First-principles data

According to PBEsol, Au₂O₃I (space group No. 166) (P = 8 GPa) has an average DOS within approximately ±0.4 eV of the Fermi level of 0.679 states/eV per atom. At the PBEsol level, indium bismuthide (space group No. 59) shows an average DOS within approximately ±0.4 eV of the Fermi level of 0.480 states/eV per atom. According to WC, Ru₃IrO₈ (space group No. 65) (-2% (010) biaxial strain) has an average DOS within approximately ±0.4 eV of the Fermi level of 0.541 states/eV per atom. At the LDA level, Ni₈GeSi₇ (space group No. 8) (-1.5% (001) biaxial strain) shows an average DOS within approximately ±0.4 eV of the Fermi level of 0.274 states/eV per atom. At the LDA level, WTa3Se2Te6 (space group P3m1) (remark: doubtful) shows an average DOS within approximately ±0.4 eV of the Fermi level of 0.614 states/eV per atom. According to PBE, VNbO4 (space group Pc) has an average DOS within approximately ±0.4 eV of the Fermi level of 0.383 states/eV per atom, a spin polarization ratio near the Fermi energy of 75.58 % and a largest on-site spin moment of 1.593 μ_B. At the SCAN level, Sn₂GeSiS₈ (space group No. 35) shows an average DOS within approximately ±0.4 eV of the Fermi level of 0.142 states/eV per atom. According to r2SCAN+rVV10, Bi7AsSe4 (space group P3m1) has an average DOS within approximately ±0.4 eV of the Fermi level of 0.364 states/eV per atom. At the r2SCAN level, HfTiNbN₃ (space group No. 164) shows an average DOS within approximately ±0.4 eV of the Fermi level of 0.387 states/eV per atom. According to AM05, RhCoCuNi (space group No. 25) (Pmm2 ordered phase, 50% dissimilar pairs) has an average DOS within approximately ±0.4 eV of the Fermi level of 1.334 states/eV per atom, a spin polarization ratio near the Fermi energy of -50.03 % and a largest on-site spin moment of 1.832 μ_B. According to PBE, WReO6 (space group P4/mmm) (remark: doubtful) has an average DOS within approximately ±0.4 eV of the Fermi level of 0.167 states/eV per atom. According to vdW-DF-cx, Ta₄VCr₂N₇ (space group No. 12) (remark: doubtful) has an average DOS within approximately ±0.4 eV of the Fermi level of 0.493 states/eV per atom, a spin polarization ratio near the Fermi energy of -2.79 % and a largest on-site spin moment of 1.937 μ_B. According to PBE, Ti₆TaVC₄ (space group No. 8) has an average DOS within approximately ±0.4 eV of the Fermi level of 0.657 states/eV per atom. According to PBE, TiRu₃O₈ (space group No. 12) (uniaxial strain ε = -1% along [001]) has an average DOS within approximately ±0.4 eV of the Fermi level of 0.719 states/eV per atom. According to PBE, Ca₃LaGe₈ (space group No. 115) (+1% (100) biaxial strain) has an average DOS within approximately ±0.4 eV of the Fermi level of 0.350 states/eV per atom, a strain energy of 1.045 meV/atom and a half-trace of the in-plane stress tensor (compression negative) of 0.562 GPa. According to LDA (VWN), PbRu₃O₈ (space group No. 65) (-1.5% (001) biaxial strain) has an average DOS within approximately ±0.4 eV of the Fermi level of 0.585 states/eV per atom. According to PBEsol, B2Al4NAs5 (space group P3m1) has an average DOS within approximately ±0.4 eV of the Fermi level of 0.130 states/eV per atom. According to MS2, Ti2NbCo8Cu (space group Pmm2) (-1% biaxial strain in the (001) plane) has an average DOS within approximately ±0.4 eV of the Fermi level of 1.231 states/eV per atom. According to LDA, L11 PtCo (space group No. 166) (remark: not the ground state) has an average DOS within approximately ±0.4 eV of the Fermi level of 1.478 states/eV per atom and a largest on-site spin moment of 1.766 μ_B. As measured, PtCo (CuAuI type, P4/mmm) has an ordered moment of 1.6 μB (for Co, ordered). At the PBEsol level, Zr₃CoNi₄Si₄ (space group No. 6) (at the lattice parameters of Ti₃CoNi₄Si₄) shows an average DOS within approximately ±0.4 eV of the Fermi level of 0.614 states/eV per atom. At the PBE+D3(BJ) level, Mo₃ReS₈ (space group No. 44) (uniaxial strain ε = -0.75% along [100]) shows an average DOS within approximately ±0.4 eV of the Fermi level of 0.235 states/eV per atom, a strain energy of 0.561 meV/atom and an axial stress under uniaxial loading (tensile positive) of -1.387 GPa. At the PBEsol level, yttrium dodecaboride (space group No. 225) (at the lattice parameters of ZrB₁₂) (remark: doubtful) shows an average DOS within approximately ±0.4 eV of the Fermi level of 0.073 states/eV per atom. At the PBEsol level, α-titanium aluminum carbide 312 shows an average DOS within approximately ±0.4 eV of the Fermi level of 0.319 states/eV per atom. At the PBEsol level, NiSb₃ (space group No. 204) shows an average DOS within approximately ±0.4 eV of the Fermi level of 0.513 states/eV per atom. According to PBEsol, ZrGeSi₂S₈ (space group No. 82) has an average DOS within approximately ±0.4 eV of the Fermi level of 0.379 states/eV per atom. At the PBE level, Ti₅Ge₃ (space group No. 193) (uniaxial strain ε = -2% along [1-100]) shows an average DOS within approximately ±0.4 eV of the Fermi level of 0.722 states/eV per atom. At the r2SCAN level, GeSi₂C₂Sn (space group No. 156) (uniaxial strain ε = +1.6% along [11-20]) shows an average DOS within approximately ±0.4 eV of the Fermi level of 0.090 states/eV per atom, a strain energy of 2.050 meV/atom and an axial stress under uniaxial loading (tensile positive) of 2.745 GPa. According to r2SCAN, W₂VN₃ (space group No. 12) has an average DOS within approximately ±0.4 eV of the Fermi level of 0.496 states/eV per atom and a largest on-site spin moment of 1.906 μ_B. According to r2SCAN+rVV10, pyrite-type platinum diantimonide (+3% (001) biaxial strain) has an average DOS within approximately ±0.4 eV of the Fermi level of 0.192 states/eV per atom. According to revPBE, Ba₃TaTi₂O₉ (space group No. 123) (uniaxial strain ε = -3% along [100]) (remark: doubtful) has an average DOS within approximately ±0.4 eV of the Fermi level of 0.191 states/eV per atom and a spin polarization ratio near the Fermi energy of 9.30 %. At the r2SCAN level, TiNbCrN₃ (space group No. 164) (P-3m1 ordered phase, 0% dissimilar pairs) shows an average DOS within approximately ±0.4 eV of the Fermi level of 0.343 states/eV per atom, a spin polarization ratio near the Fermi energy of 9.27 % and a largest on-site spin moment of 2.645 μ_B. At the vdW-DF2 level, Sc₂TeSe (space group No. 156) (-0.8% (0001) biaxial strain) (remark: doubtful: the average over energy may be far from the value at the Fermi level itself, and can even change the other way) shows an average DOS within approximately ±0.4 eV of the Fermi level of 0.605 states/eV per atom.